First-principles data

a shorted metal/ferroelectric/metal capacitor with a tetragonal PbTiO3 (001) film (space group P4mm) between a SrO-ended SrRuO3(001) bottom contact and an Al(001) top contact (17 cation planes terminated by TiO2, cubic perovskite SrRuO3 and fcc Al electrodes strained to the film, abrupt, single domain, P pointing away from the top electrode) was studied in HSE06 band edges on the r²SCAN+rVV10 line-up (remark: this method missed its lab check; an electrode reconstructed; carriers spilled into the film in r2SCAN+rVV10, so barriers and fields reflect a pinned band edge, not the interface), where its electron injection barrier at the electrode from which the polarization points away equals 0.36 eV, its conduction-band offset from the electrode Fermi level (P toward the interface) equals 0.31 eV, its depth of the valence-band maximum below the electrode Fermi level (P away from the interface) equals 2.54 eV and its depth of the valence-band maximum below the electrode Fermi level (P toward the interface) equals 2.58 eV. Within HSE06 hybrid DFT, In on Hf's site next to Nb on Hf's site in monoclinic HfO2 in P21/c (charge -1, spin 1/2, about C1 symmetry, nucleus: Hf with 7 O at 2.04 to 2.24 Å, 4.05 Å from the atom with the most spin) (remark: hardly checked against measurements for such a metal; the isotropic part lacks core polarization) is found to have an A_iso(¹⁷⁷Hf) of 4.79 MHz and a dipolar ¹⁷⁷Hf hyperfine coupling constant T (A∥ = a_iso + 2T) of 0.49 MHz. CH3CHCH3* → CH3CHCH2* + H* on the Si/Ti-terminated C54-TiSi2(131) surface (lattice parameters a < b < c) was studied in harmonic transition-state theory on RPBE//rev-vdW-DF2, where its log10(kf/s⁻¹) at 200 °C equals 7.3, its log10(kf/s⁻¹) at 300 °C equals 8.4, its log10(kf/s⁻¹) at 400 °C equals 9.2 and its log10 of the reverse reaction rate per site in s⁻¹ at unit coverages and 300 °C equals 9.9. the reaction Ru(CH3)Cp(CO)2* → RuCp(CO)2* + CH3* on Ru(0001) precovered with 1.9 (Cp) per nm² (supercell area of 1.59 nm²) was studied in r²SCAN+rVV10//rev-vdW-DF2 (remark: the same calculation in rev-vdW-DF2 missed its lab check on clean surfaces' barriers), where its energy barrier for the surface reaction from the adsorbed initial state equals 0.64 eV and its ETS − E(gas-phase reactant) equals -2.73 eV. SiFI2 adsorbed on Si-terminated HfSi(210) (axes b < c < a) was studied in r²SCAN+rVV10//rev-vdW-DF2 (remark: the same calculation in rev-vdW-DF2 missed its lab check), where its energy of formation from HF(g), SiH4(g), HI(g) and H2(g) equals -4.96 eV. layered hexagonal AlN co-doped with 16.7 cat% Mg and 16.7 cat% Ti, held flat (εxx = εyy = 0% referred to the wurtzite phase's (0001) plane, one SQS realization, Al32Mg8Ti8N48) was studied in r²SCAN+rVV10, where its effective coordination of N atoms equals 3.7 and its mean bond length of nitrogen atoms equals 1.872 Å. Within LC-ωPBE-D3(BJ)/SMD//B3LYP-D4, the aqueous reaction of the HF2⁻ ion with ZrF3-NH2 (a model cluster for the oxidised surface of zirconium nitride) that breaks the Zr–N bond (with 3 extra explicit water molecules and 1 M etchant, route where the new group first attaches to the metal) (remark: this method missed its lab check; includes the metal's uptake of water; the metal may hold too few waters) is found to have a Gibbs free energy of association of the separated reactants into the reactant complex at 25 °C of -138.1 kJ mol⁻¹, a ΔG‡(TS1) vs. separated reactants (Zr–F formation + H transfer, 25 °C) of -109.6 kJ mol⁻¹, a ΔG for forming the first intermediate, with the bond unbroken and a new non-water ligand on the metal, from the separate reactants at 25 °C of -172.0 kJ mol⁻¹, a ΔG of TS2 vs. separated reactants (Zr–F formation, 25 °C) of -146.5 kJ mol⁻¹, a Gibbs free energy of the second intermediate (bond intact, new non-water ligand on the metal) relative to the separated reactants at 25 °C of -205.2 kJ mol⁻¹ and a Gibbs energy ΔG of the Zr–N bond-breaking transition state TS3 at 25 °C referenced to infinitely separated reactants of -158.0 kJ mol⁻¹. Si–Ge bond cleavage in SiH2(GeH3)-GeH3 (a cluster model of SiGe) by OH⁻ in aqueous solution (1 further explicit water, etchant at 1 mol/L, an alternative to the lowest path found, direct path with no adduct) was studied in ωB97M-V/SMD//B3LYP-D4 (remark: this method missed its lab check; with so few waters the barrier may be far off; ωB97M-V's barriers for Ge and SiGe are far above those from measured etch rates), where its largest free energy barrier at 25 °C measured from the reactants or any preceding minimum equals 43.3 kJ mol⁻¹. Within ωB97M-V//ωB97X-D3(BJ), the gas-phase ligand exchange WH2Cp2 + SiH3N(CH3)2 → WH(N(CH3)2)Cp2 + SiH4 (remark: not checked against measurements) is found to have a ΔH of reaction at 298 K of 74.5 kJ mol⁻¹, a Gibbs free energy change for the reaction at 100 °C and 1 bar of 86.4 kJ mol⁻¹, a Gibbs free energy change for the reaction at 200 °C and 1 bar of 89.7 kJ mol⁻¹, a Gibbs free energy change for the reaction at 300 °C and 1 bar of 92.9 kJ mol⁻¹ and a Gibbs free energy change for the reaction at 400 °C and 1 bar of 96.1 kJ mol⁻¹. an O monovacancy near the interface of Al2O3-capped, In-terminated InP(001) (0.1 Å into the amorphous Al2O3 from interface 1, the upper cation-terminated (001) face of InP against Al2O3, total charge 0, reaction: the O vacancy + H2 → 2 H on its cations) was studied in HSE06 + transition-state theory with a kT/h prefactor (remark: one path at one site in one model; the products have a lower arrangement; not checked against measurements), where its base-10 logarithm of the reverse rate constant (s⁻¹) including zero-point energy at 125 °C equals -0.1 and its base-10 logarithm of the reverse rate constant (s⁻¹) including zero-point energy at 400 °C equals 5.4. the activated complex in the gas-phase protolytic reaction between Al(C2H5)3 and PH3 that yields Al(C2H5)2(PH2) and C2H6 (singlet pathway) was studied in ωB97X-D3(BJ), where its H-C distance (forming bond) equals 1.56 Å and its H–C Mayer bond order (forming bond) equals 0.25. Within HSE06 hybrid DFT, Cl on O's site next to Li on Ga's site in β-Ga2O3 in C2/m (charge 0, spin 1/2, on the Ga site with 4 O at a mean 1.84 Å and the O site with 3 Ga at a mean 1.91 Å, about C1 symmetry, nucleus: Cl with 1 Li at 2.27 Å and 2 Ga at 2.33 to 2.35 Å, part of the defect, 3.01 Å from the atom with the most spin) (remark: the isotropic part lacks core polarization; in a test radical the isotropic part was over 25% off the all-electron value) is found to have a ³⁵Cl isotropic HFCC of 1.95 MHz and an A_aniso(³⁵Cl) (A∥ = A_iso + 2A_aniso) of 2.64 MHz.